formula, case, functional, remark, initial-state part of the Ga 2p shift (relative to the same atom without the defect) [eV], final-state (screening) part of the Ga 2p shift (relative to the same atom without the defect) [eV]
all-amorphous Al2O3-on-In3GaZn2O8 stack, Ga atom (bonded to 4 O at 1.81 to 1.87 Å; 3.4 Å from the defect's centre; 0.2 Å into the amorphous In3GaZn2O8 from the interface) at an O vacancy with added NH (charge +3; spin moment 1 μB; 1.0 Å into the amorphous In3GaZn2O8 from the interface) in a stack, PBEsol ΔSCF on HSE06 geometries, atoms' shifts narrowly missed their lab check; one small model of the interface; includes a wider rearrangement of the stack; atoms move off their sites, 0.59, -0.01